Calculated properties

Formula & Space group & Method & E(VB) − E(VB−1) [eV] \\
\hline
RaPb2P2 & R-3m, #166 & r2SCAN+rVV10 & 1.11 \\
CaZn(AsO4)(OH) & P212121 & r²SCAN & 0.00 \\